First-principles data

amorphous In-Ga oxide (In:Ga = 1:2), O atom (bonded to 2 In and 1 Ga; 3.13 Å from the defect) at an O vacancy holding two H (charge +2; as one H on metal and a hydroxyl; the missing O was bonded to 3 Ga; nearest metals Ga at 2.0 Å, Ga at 2.1 Å, Ga at 2.3 Å, Ga at 2.8 Å and Ga at 3.1 Å)
functional: HSE06 on r2SCAN geometries
remark: such values missed their lab check; a learned potential made the glass
quadrupole coupling C_Q of ¹⁷O: 5.80 MHz

amorphous In-Ga-O with In:Ga = 1:5, O atom (of a hydroxyl; neighbours Ga at 1.86 Å (which has 4 O), In at 2.32 Å (4 O); H at 0.989 Å; 0.99 Å from the defect) at interstitial H (charge -1; as a hydroxyl; nearest metals Ga at 2.4 Å, In at 2.6 Å, Ga at 2.7 Å, Ga at 2.9 Å and Ga at 2.9 Å)
functional: LAK on r2SCAN geometries
remark: such values missed their lab check; a learned potential made the glass; metals trap two of the electrons, and in HSE06 such forms are almost never as stable as charge +1
quadrupole coupling C_Q of ¹⁷O: 6.11 MHz
field-gradient asymmetry η: 0.77

amorphous In-Zn-O with In:Zn = 5:1, O atom (bonded to 4 In; 3.99 Å from the defect) at an O vacancy holding one H (charge -1; as H on metal; the missing O was bonded to 3 In; nearest metals In at 1.9 Å, In at 2.0 Å, In at 3.4 Å, In at 3.5 Å and Zn at 3.5 Å)
functional: LAK on r2SCAN geometries
remark: such values missed their lab check; a learned potential made the glass; it may ionize in a larger cell; metals trap two of the electrons, and in HSE06 such forms are almost never as stable as charge +1
quadrupole coupling C_Q of ¹⁷O: 0.78 MHz

amorphous indium gallium zinc oxide with an atomic ratio of In:Ga:Zn = 1:4:1, O atom (bonded to 3 Ga and 1 Zn at 1.82 to 2.14 Å), pristine structure from quench run 5
functional: r2SCAN
remark: such values missed their lab check; a learned potential made the glass
quadrupole coupling C_Q of ¹⁷O: -3.15 MHz
field-gradient asymmetry η: 0.56